DFT results

trigonal MgYNi₂Si₂ in P3̄m1 was studied in SCAN, where its E_form equals -0.68 eV atom⁻¹.
monoclinic Ag₂Te₂S in C2/m was studied in DFT (r2SCAN), where its E_form equals -0.02 eV atom⁻¹.
tetragonal LiCuGa₂Se₄ in I4̄ was studied in DFT (r2SCAN), where its E_form equals -0.81 eV atom⁻¹.
Within BEEF-vdW, rhombohedral Sc₂AuAl₃ in R3̄m is found to have an E_form of -0.57 eV atom⁻¹.
Within vdW-DF-C09, monoclinic Fe₅Rh in C2/m (remark: doubtful: it includes the strain energy of another functional's geometry) is found to have an E_form of 0.03 eV atom⁻¹.
monoclinic TaMoIr₁₀ in C2/m was studied in DFT-PBEsol, where its E_form equals -0.31 eV atom⁻¹.
Within LAK, cubic CuAt in F4̄3m is found to have an E_form of -0.35 eV atom⁻¹.
tetragonal CsBiF₄ in P4/mmm was studied in SevenNet-l3i5 (machine-learned potential), where its E_form equals -2.60 eV atom⁻¹.
monoclinic Ta₃NbAsN₃ in Cm was studied in MS1 (remark: doubtful: it includes the strain energy of another functional's geometry), where its E_form equals -0.67 eV atom⁻¹.
tetragonal Cu₈SnSi in P4/m was studied in MACE-MPA-0 (machine-learned potential), where its E_form equals -0.02 eV atom⁻¹.
Within r2SCAN+SOC, orthorhombic Sr₂Mg₄Pt₂SnPb in Amm2 is found to have an E_form of -0.63 eV atom⁻¹.
monoclinic Cs₂HgSnS₄ in C2 was studied in DFT (LDA), where its E_form equals -0.87 eV atom⁻¹.
Within DFT (r2SCAN), tetragonal NbAuAl in I4mm is found to have an E_form of -0.34 eV atom⁻¹.
Within DFT (LDA), YV2Sn2 in I4/mmm is found to have an E_form of -0.22 eV atom⁻¹.
rhombohedral Na₂SiTeO₆ in R3 was studied in DFT (LDA) (remark: doubtful: it includes the strain energy of another functional's geometry), where its E_form equals -2.18 eV atom⁻¹.
tetragonal La₂Cu in I4/mcm was studied in r2SCAN+rVV10, where its E_form equals -0.04 eV atom⁻¹.